Simulation summary

Within r2SCAN+rVV10 with HSE06 band edges, a bcc sodium(110)/zircon-type gadolinium vanadate (100) Schottky contact (remark: this method failed a lab check: a barrier's change between two metals on one substrate; 4f levels left out) is found to have a barrier height ΦBn of 0.329 eV and a barrier height ΦBp of 4.13 eV.
Within r2SCAN+rVV10 with HSE06 band edges, ML palladium disulfide contacted by hafnium ditelluride (remark: this method failed a lab check: a barrier's change between two contacts, against spectra) is found to have a barrier height ΦBn of 0.862 eV and a barrier height ΦBp of 1.37 eV.